Li₄YAs₂ (lithium yttrium arsenide) [No. 166] / r²SCAN / formation energy: -0.96 eV per atom
TiMo₇ intermetallic [No. 123] / r²SCAN / formation energy: -0.09 eV per atom
hexagonal dysprosium indate / r2SCAN+rVV10 / formation energy: -2.93 eV per atom
defect chalcopyrite cadmium gallium selenide [No. 82] / r²SCAN / formation energy: -0.75 eV per atom
CaPdIn intermetallic [No. 189] / r2SCAN+rVV10 / formation energy: -0.74 eV per atom
SiS (silicon monosulfide) [No. 36] / r2SCAN+rVV10 / formation energy: -0.49 eV per atom
HfRuGa intermetallic [No. 189] / PBEsol / formation energy: -0.63 eV per atom
LiSrVF₆ (lithium strontium vanadium fluoride) [No. 163] / r²SCAN / formation energy: -3.59 eV per atom